DFT results

Task: estimate the DFT-HSE06 result for a Si atom (bonded to 3 O at 1.61 to 1.64 Å and 1 Si at 2.40 Å; 1.2 Å from the defect's centre; 3.3 Å into the amorphous SiO2 from the interface) at an O vacancy (charge 0; 2.7 Å into the amorphous SiO2 from the interface) in a stack of SiO<sub>2</sub>/Si(001) stack (structure 3) (remark: one small model of the interface).
Answer: q_Si (IAO, ground state) 1.40 e